{"compound": "ordered K₀.₂₅Na₀.₇₅In₀.₅Al₀.₅", "space_group": "P4̄m2", "system": "[110] axis strained uniaxially by -0.5%", "method": "PBEsol", "unit-cell edge length a [Å]": 5.126, "c lattice constant [Å]": 7.297, "D_calc [g/cm3]": 3.392, "mean NN distance [Å]": 3.125, "distance from aluminum to the closest atom in its first coordination shell [Å]": 3.104, "distance from Al to its farthest first-shell neighbor [Å]": 3.779}